First-principles data

Formula; Symmetry; System; Theory; Volume [Å³/atom]
IrAl2; P4/mmm; +0.5% uniaxial strain parallel to [110]; RPBE; 17.6
MgZnSe2; R3m; +3% uniaxial strain parallel to [0001]; DFT-PBEsol; 24.6